Simulation summary

With PBEsol, we obtain for ordered Ga0.8Al0.2P0.8As0.2(100) surface (Imm2) (t_film = 5.8 Å) a surface formation energy of 0.9 J/m².

Calculations on a (001)-oriented surface of lautite (CuAsS) (t_film = 8.2 Å) with PBEsol yield a surface formation energy of 1.2 J/m².

When SiO2 (phase not stated) is measured, the mean surface energy is 0.287 J/m². With PBEsol, we obtain for SiO2(100) surface (I4_1/amd) (t_film = 5.3 Å) a surface formation energy of 1.4 J/m².

Calculations on the (100) surface of LaPd2Al2 (P4/nmm) (6.6 Å film) with PET-OMAD-S (machine-learned potential) yield a surface formation energy of 1.2 J/m².

Calculations on Zr2CN(11-20) surface (R-3m) (t_film = 6.5 Å) with PBEsol yield a surface formation energy of 3.2 J/m².

With PBE, we obtain for a (100)-oriented surface of VO2(R) (t_film = 4.6 Å) a surface formation energy of 0.6 J/m².

Experimentally, Zr (α (hcp), P63/mmc) has a mean surface energy of 1.9 J/m². With RPBE, we obtain for alpha-Zr(10-10) surface (P6_3/mmc) (t_film = 11.0 Å) (remark: doubtful: it includes the strain energy of another functional's geometry) a surface formation energy of 1.5 J/m².

With PET-MAD-S 1.6 (machine-learned potential), we obtain for ordered In0.4Ga0.2Al0.4Sb(11-20) surface (R3m) (t_film = 4.5 Å) a surface formation energy of 0.5 J/m².

With vdW-DF-C09, we obtain for Zr2NiZnAl2(010) surface (C2/m) (t_film = 7.6 Å) (remark: doubtful: it includes the strain energy of another functional's geometry) a surface formation energy of 2.2 J/m².

Calculations on CdSiCTe(11-20) surface (P3m1) (t_film = 3.9 Å) with PET-OMat-S (machine-learned potential) yield a surface formation energy of 0.3 J/m².

Calculations on LaNiC2(010) surface (Amm2) (t_film = 4.6 Å) with PBE yield a surface formation energy of 1.5 J/m².

With PET-OMat-S (machine-learned potential), we obtain for the (100) surface of MnFePdNi (Ama2) (8.6 Å film) a surface formation energy of 1.6 J/m².

Calculations on MnCo2(0001) surface (P-3m1) (t_film = 17.8 Å) with MEAM (force field) yield a surface formation energy of 1.8 J/m².

Calculations on ordered Co2Hf0.5Zr0.5Si2(010) surface (C2/m) (t_film = 7.5 Å) with MACE-MPA-0 (machine-learned potential) yield a surface formation energy of 2.4 J/m².

With PBEsol, we obtain for cotunnite-type ThS2(001) surface (t_film = 17.1 Å) a surface formation energy of 0.7 J/m².

With PBE, we obtain for MoN(11-20) surface (P6_3/mmc) (t_film = 7.1 Å) (remark: doubtful: it includes the strain energy of another functional's geometry) a surface formation energy of 2.4 J/m².